compound  case  theory  remark  result
(101) face of alpha-cristobalite SiO2 with 2.4 O-bound trimethylsilyl groups and 2.4 OH groups per square nanometre  Si atom (bonded to 2 Cl, and to O of the surface) of intact adsorbed SiCl2, coverage 0.61 per nm²  r²SCAN+rVV10  one of several forms of this termination; at best metastable, as a reacted form is lower  distance from Si to its nearest bonded Cl neighbour 2.13 angstrom; longest Si-Cl bond distance 2.16 angstrom; interatomic distance of the Si-O bond (adsorbate to substrate) 2.03 angstrom; vertical distance above the highest heavy atom of the adsorbate-free surface -1.9 angstrom
uncovered (100) face of Si0.5Ge0.5, reconstructed into asymmetric dimers with primitive (2×2) periodicity  Si atom (bonded to 3 Cl and Si, and to Ge of the surface) of intact adsorbed Si2Cl6, coverage 0.82 per nm²  r²SCAN+rVV10  one random arrangement of the alloy; at best metastable, as a reacted form is lower  distance from Si to its nearest bonded Cl neighbour 2.10 angstrom; longest Si-Cl bond distance 2.20 angstrom; d_Si-Si 2.47 angstrom; interatomic distance of the Si-Ge bond (adsorbate to substrate) 2.42 angstrom; vertical distance above the highest heavy atom of the adsorbate-free surface 1.7 angstrom
bare (10-10) face of AlN  Si atom (bonded to 3 Cl and Si; one of 2 alike) of intact adsorbed Si2Cl6, coverage 1.08 per nm²  r²SCAN+rVV10  at best metastable, as a reacted form is lower  distance from Si to its nearest bonded Cl neighbour 2.01 angstrom; longest Si-Cl bond distance 2.08 angstrom; d_Si-Si 2.35 angstrom; vertical distance above the highest heavy atom of the adsorbate-free surface 3.3 angstrom
p(2×2) asymmetric-dimer reconstruction of clean Si(100)  Si atom (in Cl2Si; bonded to 2 Cl, and to 2 Si of the surface) of the adsorbed product of the step SiCl3* → SiCl2* + Cl* (earlier: Si2Cl6 dissociates at its bond to SiCl3; SiCl3 = trichlorosilyl), coverage 0.85 per nm²  r²SCAN+rVV10  the product may have lower forms  distance from Si to its nearest bonded Cl neighbour 2.05 angstrom; longest Si-Cl bond distance 2.07 angstrom; shortest bond length Si-Si (to the surface) 2.40 Å; longest bond length Si-Si (to the surface) 2.44 Å; vertical distance above the highest heavy atom of the adsorbate-free surface 1.3 angstrom